LiAlGeTe4 [I-4] | r2SCAN+rVV10 | magnetic moment per atom: 0.00 μ_B/atom
CdO2Rb2 [Pbcn, No. 60] | r²SCAN | magnetic moment per atom: 0.00 μ_B/atom